Simulation summary

crystal  symmetry  system  functional  frequency at 50% cumulative lattice thermal conductivity for 100 nm grains [cm^-1]  frequency at 90% cumulative lattice thermal conductivity for 100 nm grains [cm^-1]
Al5As2PSe3  Pmm2  600 K  r2SCAN  78  151